DFT results

copper(II) hexafluorozirconate (No. 87)
functional: r²SCAN+D3(BJ)
maximum local spin moment: 0.821 μ_B
energy difference ΔE with respect to the P-3 phase: -112.7 meV per atom

Rb2CoF6 (No. 225)
functional: r²SCAN+rVV10
maximum local spin moment: 3.465 μ_B

wurtz-kesterite Ag2FeSiS4, spins up-up-down-down
functional: GAM
maximum local spin moment: 3.280 μ_B
energy difference E − E(ferromagnetic start): 0.266 meV per Fe atom

manganese selenide (No. 194)
functional: LDA
maximum local spin moment: 3.614 μ_B